1. TaRhSi in Pnma, #62: r2SCAN mean energy of a set of vacancies 2.65 eV
2. ordered Nb<sub>3</sub>In<sub>0.5</sub>Al<sub>0.5</sub> in Pm-3, #200: r2SCAN mean energy of a set of vacancies 2.11 eV
3. ordered Hf<sub>0.5</sub>Ti<sub>0.5</sub>Al<sub>3</sub> in P4/mmm, #123: r2SCAN mean energy of a set of vacancies 2.02 eV
4. SrPdIn<sub>2</sub> in Cmcm, #63: r2SCAN+rVV10 mean energy of a set of vacancies 1.19 eV